Task: estimate the LAK on r2SCAN geometries result for the 108 O atoms in amorphous Ga$_2$O$_3$ (non-defective cell, melt-quench realization 1) (remark: such values missed their lab check; a learned potential made the glass).
Answer: average magnitude of the ¹⁷O quadrupole coupling constant C_Q over all O atoms 4.79 MHz, average absolute nuclear quadrupole coupling constant (C_Q) of ¹⁷O for the 98 sites with 3-fold metal coordination 4.92 MHz and average absolute nuclear quadrupole coupling constant (C_Q) of ¹⁷O for the 9 sites with 4-fold metal coordination 3.09 MHz